Simulation summary

At the r²SCAN level, Rb2O2 [Immm, #71] shows a mass density of 3.80 g cm⁻³, an energy relative to competing phases of -94 meV per atom and a cohesive energy per atom of 2.91 eV atom⁻¹. Experiment gives it a density of 3.65 g/cm³ (orthorhombic). At the HSE level, InSbO4 [Cmmm, #65] shows a calculated Eg of 2.52 eV. At the band alignment (HSE06, as a correction to r²SCAN+rVV10) level, a (100)-oriented RbTaSBr4 surface [C2, #5] shows a HSE06 minimum band offset relative to rutile TiO2 of -0.94 eV, a VBO relative to rutile TiO2 (HSE06, positive for a VBM below that of the rutile) of -0.94 eV and a ΔEc vs rutile TiO2 (HSE06, most stable face) of 0.41 eV. At the r²SCAN level, Sc5HfN5 [C2/m, #12] shows a crystal elongation from the Wulff construction of 1.03, a Wulff shape flatness of 1.038, a Wulff area ratio A_{hkl}/A_total for the dominant form of 35 %, an average surface energy γ_avg of the Wulff particle of 1.43 J/m2, a formation energy of a 5 nm nanoparticle of -1.805 eV atom⁻¹ and a particle sphericity from the Wulff construction of 0.81. According to GGA-PBEsol, a (001)-oriented Nd2CoGe2 surface [C2/m, #12] (no spin) has a workfunction of 2.67 eV. According to r²SCAN+rVV10, kesterite-type Cu2HgSnS4 has a formation energy from the elements of -0.38 eV atom⁻¹. According to r²SCAN+U, scaled to measurement, BaZn2(AsO4)2 [P2_1/c, #14] (ion: Mn2+) has a photoluminescence (PL) emission energy of divalent manganese from r2SCAN with a Hubbard U correction of 1.787 eV. At the BEEF-vdW, on RPBE's structures level, a (010)-oriented TiW surface [Cmmm, #65] (slab: large) shows an adsorption energy ΔE_N calculated with the BEEF-vdW functional of -2.69 eV, an adsorption energy ΔE_O calculated with the BEEF-vdW functional of -2.57 eV and a difference in adsorption energies ΔE_ads(N) − ΔE_ads(O) at the BEEF-vdW level of -0.13 eV. At the HSE level, zinc-blende CdS [F-43m] shows a calculated direct gap Eg^dir of 2.11 eV and a calculated band gap including spin-orbit coupling of 2.09 eV. Experiment gives it a band gap of 2.42 eV (sphalerite, 298 K) and a band gap of 2.5 eV (β, zincblende). At the r²SCAN level, yavapaiite-type SrGe(PO4)2 [C2/m, #12] shows a magnetic moment of 0.00 Bohr magnetons per atom. At the r²SCAN level, Ag16Cd7RuSi8O32 [P1] shows a bulk elastic modulus of 81 GPa. At the r²SCAN level, Sr2CuGa3 [Fmmm, #69] shows a shear modulus μ of 27 GPa and a Young's modulus E of 68 GPa. According to r²SCAN, a (221)-oriented Nb4CuSi surface [P4/mcc, #124] has a workfunction of 4.06 eV. At the r²SCAN level, interstitial H in NbP [I41md] shows a binding energy for single-H insertion of 0.10 eV, an effective volume of one added hydrogen atom of 1.7 Å^3 and a net cell magnetic moment change ΔM for one added H atom of 0.00 μ_B. According to r²SCAN, CaBe2N2 [P-3m1] has a bulk elastic modulus of 166 GPa. At the the study of doping limits (r²SCAN, against HSE06's band edges) level, Cu2In2TeS3 [C2, #5] shows a CBM energy minus n-type Fermi-level pinning energy of -0.13 eV and a p-type Fermi-level pinning energy above the valence-band maximum of -0.13 eV. According to GGA-PBEsol, LaAg2Si2 [I4/mmm, #139] has a mass density of 7.15 g cm⁻³, an energy relative to competing phases of -39 meV per atom and a D(EF) of 0.27 per eV per atom. According to DD-RSH-CAM, Ca2PO3N [Pnma] has a calculated band gap energy Eg from DD-RSH-CAM of 6.80 eV. At the HSE level, Cs2Ge2S5 [C2/c] shows a calculated Eg of 3.68 eV. According to r²SCAN, alpha-BaZn2P2 has a bulk elastic modulus of 67 GPa. At the r²SCAN level, a (110)-oriented CsCl-type NiIn surface (no spin) shows a surface formation energy of 1.02 J/m2. At the r²SCAN level, a (120)-oriented Sc20O19 surface [I4/m, #87] (remark: on (120), nearest to Sc) shows a dissociative adsorption barrier of gas-phase H2 (r2SCAN) of 0.001 eV. At the r²SCAN0 level, Rb16CuHg7F32 [Pmmm] (remark: the magnetic order is undecided) shows a magnetic moment of 0.02 Bohr magnetons per atom. According to r²SCAN, a (120)-oriented Rh5Ge3 surface [Pbam, #55] has a surface formation energy of 1.58 J/m2.